Calculations on Sc on Hf's site next to interstitial H in monoclinic HfO2 in P21/c (charge -1, spin 1/2, about C1 symmetry, nucleus: Hf with 7 O at 2.09 to 2.24 Å and 1 H at 2.35 Å, with the most spin) with HSE06 hybrid DFT (remark: hardly checked against measurements for such a metal; this charge is never the stable one; the orbital term is left out, and may be large; the isotropic part lacks core polarization) yield an isotropic hyperfine coupling constant of ¹⁷⁷Hf of -22.6 MHz and a dipolar ¹⁷⁷Hf hyperfine coupling constant T (A∥ = a_iso + 2T) of 5.54 MHz.